| crystal | symmetry | case | method | remark | result |
|---|---|---|---|---|---|
| Ta₆Ge₂P | No. 189 | - | r2SCAN-L | - | DOS near E_F (about ±0.2 eV) 0.843 states/eV per atom |
| ordered GaP₀.₈Sb₀.₂ | No. 160 | - | SevenNet-0 (machine-learned potential) | without LO-TO splitting | maximum zone-center phonon frequency (no LO-TO splitting) 340 1/cm |
| Bi₂OS₂ | No. 129 | (110) biaxial strain, ε = -3% | HSE06+D3 | - | lowest q = 0 optical phonon frequency ν_opt (minus sign if imaginary) 26.71 1/cm |
| Ca₂PdH₄ | No. 139 | - | DFT (PBEsol) | - | V/N 11.9 Å³/atom |
| WV₂ | No. 141 | - | WC | - | theoretical electronic band gap 0.00 eV |
| trizinc dinitride | No. 12 | - | DFT (r2SCAN) | - | DOS near E_F (about ±0.4 eV) 0.029 states/eV per atom |
| NbZrCN | Pmm2 | - | PET-OMat-S (machine-learned potential) | - | G_VRH 130.2 GPa; Young's modulus (Voigt–Reuss–Hill average) 331.5 GPa; VRH Poisson's ratio 0.273; polycrystalline longitudinal sound velocity 7.509 km s⁻¹; transverse acoustic velocity v_T in polycrystalline form 4.197 km s⁻¹; Debye temperature from elastic wave velocities 611.0 K |
| CrRh4 | I4/m | -1% uniaxial strain along [100] | DFT (r2SCAN) | - | theoretical electronic band gap 0.00 eV |
| InGa₂AlSb₄ | No. 156 | - | hybrid DFT (HSE06) | - | electron band mass 0.09 m_0 |
| Ag₂GeSeTe₂ | No. 36 | - | DFT-LDA | doubtful: it includes the strain energy of another functional's geometry | E_form 0.00 eV per atom |
| Cd₂Fe₃Si | No. 166 | - | DFT (r2SCAN) | without LO-TO splitting | maximum zone-center phonon frequency (no LO-TO splitting) 414 1/cm |
| CaInCrF₆ | No. 149 | at the lattice parameters of CaInVF₆ | hybrid DFT (HSE06) | - | theoretical electronic band gap 4.63 eV |